Calculated properties

## unsaturated bond on a Si atom bonded to three N atoms, close to the interface of Si3N4 on the polar faces of GaN, 1.0 Å into the amorphous Si3N4 from interface 2, the N face, (000-1), of GaN against Si3N4, total charge 0, reaction: Si• + H2S → Si-SH + H
r2SCAN+rVV10 results
remark: one path at one site in one model; the bonds that change differ from those named; the end was held apart, and is no minimum; the path dips below its end; not checked against measurements
energy of the final state relative to the neutral dangling bond alone and H2S in the gas: 0.94 eV